Crystal & Space group & System & Theory & Result & experiment \\
\hline
Al4Cu5Ir & C2/m & (010) face, 8.0 Å thick film & DFT (r2SCAN) & electronic density of states near the Fermi level (within about 0.2 eV) 0.412 states/eV per atom & - \\
RuSe2 & Pnnm & - & DFT-PBE & theoretical largest energy gap near the Fermi level 0.638 eV; theoretical highest occupied to lowest unoccupied eigenvalue gap 0.638 eV & RuSe2 (Pa-3): optical gap = 1.0 eV (298 K) \\